## bare Ru(0001), bis(ethylcyclopentadienyl)ruthenium adsorbed on a full inhibitor layer of 1,3-diisopropylimidazol-2-ylidene (bound by IiPr → C9H15N2* + ½ H2; 1.9 per nm²), 1.57 nm² cell, gas at 10 Pa
transition-state theory on optB88-vdW//r2SCAN+rVV10 results
remark: not checked against measurements; with estimated vibrations
log10 of the fractional coverage of physisorbed or chemisorbed intact molecules in equilibrium with the gas at 250 °C, not counting reactions: -6.6